Computed values

crystal; system; theory; R_Ir–C (reacting bond in reactant 1) [angstrom]; Mayer bond order of the reacting Ir-C bond in the first reactant; Ir Hirshfeld charge (first reactant) [e]; reacting Al-C bond distance in reactant 2 [angstrom]; Mayer bond index for the Al-C bond that reacts in the second reactant; aluminum partial charge in reactant 2 (Hirshfeld scheme) [e]
gas-phase ligand exchange Ir(cod)Cp + Al(CH3)3 → Ir(CH3)(cod) + Al(CH3)2Cp; cod: 1,5-cyclooctadiene; ωB97X-D3(BJ); 2.19; 1.99; 0.19; 1.96; 1.05; 0.59